According to EAM (force field), a dhcp aluminum(0001) slab in P63/mmc (film 4.7 angstroms in thickness) has a surface energy of 0.91 J/m2. Experiment gives Al (Fm-3m) a mean surface energy of 1.14 J/m² (in ultra high vacuum or helium).
At the HSE06 hybrid DFT level, AlInO3 in R3c shows a theoretical widest gap near the Fermi level of 4.321 eV and a theoretical gap between filled and empty levels of 4.321 eV.
At the PET-OMat-S (machine-learned potential) level, Ga_Si in MoSiC2 in P63mc (1 in every 8 substituted) shows a substitution energy of 1.37 eV.
At the HSE06+D4 level, a CuInPI(11-20) slab in R3m (film 10.3 angstroms in thickness) shows a theoretical smallest direct gap of 1.816 eV.